DFT results

| compound | functional | interfacial spacing d [Å] |
|---|---|---|
| CoAl(110) on LiF(110) (rock salt structure) | r2SCAN+rVV10 | 2.35 |
| Cu (001)–YF3 (111) (β-YF3 type) interface | r2SCAN+rVV10 | 2.00 |
| Pt (111)–ScN (001) (rock salt type) interface | r2SCAN+rVV10 | 2.26 |
| Sn (100)–ZrO2 (001) (baddeleyite structure) interface | r2SCAN+rVV10 | 2.13 |